DFT-r2SCAN predicts that interstitial F in a stack of monoclinic HfO2(010) between TiN(001) electrodes with 3.7 extra O per nm² (embedded 2.3 Å in the electrode at interface 1, 9.4×10¹³ cm⁻²) (remark: one site in one model; the defect moves or rebonds away from this site; another form of the defect shifts it differently; only its sign was checked against measurements) has a shift in electron barrier height (positive if the EWF increases) of -0.25 eV. harmonic transition-state theory on rev-vdW-DF2 predicts that the decomposition of AlH(CH3)2* to Al(CH3)2* + H* over Al/Ni-terminated NiAl(110) in the presence of coadsorbed CH3 (5.3 nm⁻²) (simulation cell of 0.94 nm² in the surface plane) (remark: this method missed its lab check on clean surfaces' barriers) has a log10 of the forward rate coefficient in s⁻¹ at 200 °C of 10.8, a log10 of the forward rate coefficient in s⁻¹ at 300 °C of 11.2, a log10 of the forward rate coefficient in s⁻¹ at 400 °C of 11.5, a base-10 logarithm of the per-site reverse rate constant in s⁻¹ at 300 °C and unit coverages of 10.3 and a log10 of the reactive sticking coefficient at 300 °C, neglecting site blocking by the layer of 0.0. HISS gives Fe at the La position in hexagonal La2O3 (space group P-3m1) (M_tot = 7 μ_B at q = +2, M_tot = 6 μ_B at q = +1) (remark: such values missed their lab check) an emission bandwidth at 0 K for electron capture by a center of charge +2 of 0.46 eV. r2SCAN+rVV10 predicts that a C atom (bonded to O and Co, and to Ir of the surface; one of 3 alike) of intact adsorbed Co(CO)3(NO) on bare Ir(111) slab (adsorbate coverage of 0.98 per nm²) (remark: at best metastable, as a reacted form is lower) has a bonded C–O distance of 1.17 Å, a bonded C–Co distance of 2.05 Å, an adsorbate–substrate bond distance d(C–Ir) of 1.91 Å and a height above the topmost non-hydrogen atom of the adsorbate-free surface of 2.1 Å. binary-encounter-Bethe (BEB) theory on G0W0 levels//ωB97X-D3(BJ) gives gaseous GaH(NMe2) (name: (dimethylamido)hydridogallium) (remark: not checked against measurements) an electron-impact TICS at 8 eV of 0.0191 Å², an electron-impact TICS at 10 eV of 0.541 Å², an electron-impact TICS at 12 eV of 1.18 Å², an electron-impact TICS at 15 eV of 2.45 Å², an electron-impact TICS at 20 eV of 5.15 Å² and an electron-impact TICS at 30 eV of 8.89 Å². DFT-HSE06 predicts that a Hf atom (bonded to 5 O at 2.02 to 2.31 Å and 1 Ga at 3.13 Å; 2.0 Å from the defect's centre; 0.3 Å into the amorphous HfO2 from the interface) at an O vacancy (charge 0; 0.6 Å into the amorphous InGaZn4O7 from the interface) in a stack of amorphous InGaZn4O7 with an amorphous HfO2 overlayer (remark: one small model of the interface) has an IAO atomic charge of hafnium in the electronic ground state of 1.38 e. HSE06 on r2SCAN geometries gives an O atom (bonded to 4 In; 3.40 Å from the defect) at interstitial H (charge +1; as a hydroxyl; nearest metals In at 2.5 Å, In at 2.6 Å, In at 2.6 Å, In at 3.0 Å and In at 3.4 Å) in glassy In2O3 (remark: such values missed their lab check; a learned potential made the glass) a NQCC C_Q for ¹⁷O of 5.77 MHz. PBEsol ΔSCF on r2SCAN+rVV10 geometries gives a surface Hf atom (bonded to 5 O, and to As of the adsorbate; 0.9 Å below the adsorbate-free surface's top heavy atom) beside intact adsorbed AsH3 on clean m-HfO2(001) (adsorbate coverage of 0.95 per nm²) (remark: its lab check passed, but had no case like this; the surface is metastable, as it has a lower form; less sure for a transition metal in a compound) a Hf 4f7/2 core-level shift with respect to the substrate line of -0.03 eV. r2SCAN ΔSCF predicts that an O atom (neighbours Ga at 1.84 Å (which has 4 O), Ga at 1.87 Å (4 O), Ga at 1.97 Å (5 O); 3.14 Å from the defect) at an O vacancy (charge +2; the missing O was bonded to 3 Ga; nearest metals Ga at 1.5 Å, Ga at 2.0 Å, Ga at 2.8 Å, Ga at 3.0 Å and Ga at 3.4 Å) in amorphous oxide of Ga and Zn in the atomic ratio 5:1 (remark: not checked against measurements; a learned potential made the glass; without the cell's charged background, about 0.2 eV higher per unit of positive charge) has an O 1s chemical shift in binding energy, referenced to the average of all O sites in the defect-free film of -0.11 eV. HSE06-D3(BJ) on r2SCAN+rVV10 geometries gives 4L GaS (stacking sequence AbbA CaaC AccA CbbC, from the bottom) (sites labeled bottom to top, uppercase for anions and lowercase for cations) (remark: not checked against measurements) a ΔV (top vacuum − bottom vacuum) of 0.0 mV and a 2D sheet polarization normal to the plane (positive toward the top) of 0.000 pC/m. LAK on r2SCAN geometries gives an O atom (bonded to 2 In and 2 Zn; 2.61 Å from the defect) at interstitial H (charge -1; as H on metal; nearest metals Zn at 1.6 Å, Zn at 1.8 Å, Zn at 2.5 Å, In at 2.9 Å and Zn at 3.3 Å) in amorphous In-Zn oxide (In:Zn = 1:2) (remark: such values missed their lab check; a learned potential made the glass; usually not the lowest form at this charge; the sign means little, as η is near 1) a NQCC C_Q for ¹⁷O of 2.48 MHz. PBE0-D3(BJ)//ωB97X-D3(BJ) predicts that the gas-phase oxidative addition Ru(acac)2(CO) + HI → RuH(acac)2I(CO) (acac: acetylacetonate) (remark: the same calculation in ωB97M-V missed its lab check on activation energies) has a ΔHTS (298 K, singlet, step 2 of 2, vs. separated reactants) of 9.9 kJ mol⁻¹. optB88-vdW on rev-vdW-DF2 geometries gives an ordered monolayer of the carboxylic acid C5H10O2 (R-COOH → RCOO* + ½ H2, R = butyl) on adsorbate-free Ni(111) surface (Γ = 3.85 molecules nm⁻², 1/cell) (remark: not checked against measurements; uncertain by about 0.2 μB) a change in slab spin moment due to the molecular overlayer (ferromagnetic state) of 0.1 μB per molecule. HSE06 on r2SCAN geometries predicts that a Ga atom (neighbours O at 1.86, 1.90 and 1.90 Å; H at 1.54 Å; nearest metal Ga at 3.16 Å; 1.54 Å from the defect) at an O vacancy with one H 2.3 Å away (charge -1; as H on metal; the missing O was bonded to 1 In and 2 Ga; the metals nearest to the vacant site are Ga at 1.5 Å, Zn at 1.6 Å, Zn at 2.3 Å, Ga at 2.5 Å and Ga at 3.0 Å) in glassy InGaZnO4 (remark: such values missed their lab check; a learned potential made the glass; metals trap two of the electrons, and in HSE06 such forms are almost never as stable as charge +1) has a gallium-71 quadrupolar coupling C_Q of -27.7 MHz and an electric field gradient asymmetry parameter of 0.34. PBEsol on r2SCAN+rVV10 geometries predicts that a shorted capacitor of tetragonal (P4mm) PbZr0.5Ti0.5O3 (001) between Au(001) electrodes (16 cation planes thick, ending in (Zr,Ti)O2 below and PbO above, ordered alloy, fcc Au strained to fit the film, abrupt single-domain model, polarized toward the top interface) (remark: the same calculation in HSE06 missed its lab check; sensitive to the k-mesh) has an EC − EF at the interface that the polarisation points away from of 1.72 eV, an electron barrier height for polarization directed toward the interface of 0.74 eV, a hole barrier height for polarization directed away from the interface of 0.69 eV and a Schottky barrier for holes ΦBp (P toward the contact) of 1.67 eV. r2SCAN + T-matrix predicts that C at an interstitial site in diamond-cubic Ge (charge state +1, 1 unpaired electron) (remark: not checked against measurements; leaves out scattering by the defect's spin or reorientation; rough, as its electronic state depends on the k-points) has a lowest resonant phonon-scattering frequency, sharp or broad, from the scattering phase shifts of 1.7 THz.